Simulation summary

- monoclinic gallia, Ca_Ga-Sn_Ga pair, charge +1, spin 1/2, on the Ga site with 6 O at a mean 2.00 Å and the Ga site with 6 O at a mean 2.00 Å, about C1 symmetry, nucleus: Ca with 6 O at 2.12 to 2.32 Å, part of the defect, 2.3 Å from the atom with the most spin: DD-PBE0 on HSE06 geometries (remark: the isotropic part lacks core polarization) isotropic ⁴³Ca hyperfine coupling a 2.04 MHz, anisotropic ⁴³Ca hyperfine constant b (A∥ = a + 2b) -0.54 MHz